Calculated properties

crystal; space group; case; functional; B–Si separation averaged over 4 neighbours of the defect's boron atom (64-site supercell, single-k-point sampling) [angstrom]; total spin moment m_spin [Bohr magnetons]
diamond cubic Si; Fd-3m; B on Si's site next to interstitial Co, charge 0, C3v symmetry; r2SCAN; 2.147; 2